r2SCAN gives Li2PdH2 [I4/mmm] a mass per unit volume of 4.14 g/cc, a decomposition energy (negative if stable) of -27 meV/atom, a cohesive energy of 2.85 eV atom⁻¹ and a density of states at the Fermi energy of 0.07 per eV per atom.

BEEF-vdW gives Cs2Nb3TcO12 [R3m] a mass per unit volume of 4.58 g/cc.

r2SCAN predicts that ordered Ba0.5Ca0.5O [P4/mmm] has a mass per unit volume of 4.82 g/cc, a decomposition energy (negative if stable) of 208 meV/atom and a cohesive energy of 5.23 eV atom⁻¹.

r2SCAN predicts that Ti3InB4 [P-6m2] has a mass per unit volume of 5.58 g/cc, a cohesive energy of 6.06 eV atom⁻¹ and a density of states at the Fermi energy of 0.261 per eV per atom.

In experiments on KCuO (KAgO type, I-4m2), the density is 3.32 g/cm³ (X-ray density). r2SCAN gives KCuO [Cmcm] a mass per unit volume of 3.09 g/cc, a decomposition energy (negative if stable) of 19 meV/atom and a cohesive energy of 3.60 eV atom⁻¹.

Measurements on HfN (Fm-3m) find a density of 13840 kg/m³. Measurements on HfN (cubic, Fm-3m) find a cohesive energy of 7.57 eV per atom (atomization energy from thermochemical data at 298 K). r²SCAN+rVV10 predicts that hafnium(III) nitride (HfN) [P63/mmc] has a mass per unit volume of 13.36 g/cc, a cohesive energy of 7.35 eV atom⁻¹ and a density of states at the Fermi energy of 0.305 per eV per atom.

r²SCAN+rVV10 gives CsRb2Au3As2 [R-3m] a mass per unit volume of 7.26 g/cc, a decomposition energy (negative if stable) of -15 meV/atom and a cohesive energy of 3.08 eV atom⁻¹.

rev-vdW-DF2 predicts that BeICl [I212121] has a mass per unit volume of 3.53 g/cc.

r²SCAN+rVV10 predicts that BaIn2Te [Cmcm] has a mass per unit volume of 5.69 g/cc, a decomposition energy (negative if stable) of 189 meV/atom, a cohesive energy of 3.37 eV atom⁻¹ and a density of states at the Fermi energy of 0.31 per eV per atom.

PBE predicts that NaBiO2 [C2/c] has a mass per unit volume of 6.79 g/cc, a decomposition energy (negative if stable) of -17 meV/atom and a cohesive energy of 3.82 eV atom⁻¹.

In experiments on Te2O5 (P21), the density is 5.69 g/cm³. r2SCAN predicts that Te2O5 [P21] has a mass per unit volume of 5.58 g/cc, a decomposition energy (negative if stable) of -7 meV/atom and a cohesive energy of 3.68 eV atom⁻¹.

r²SCAN+rVV10 gives BaPtGa3 [I4mm] a mass per unit volume of 8.37 g/cc, a decomposition energy (negative if stable) of 3 meV/atom, a cohesive energy of 4.20 eV atom⁻¹ and a density of states at the Fermi energy of 0.45 per eV per atom.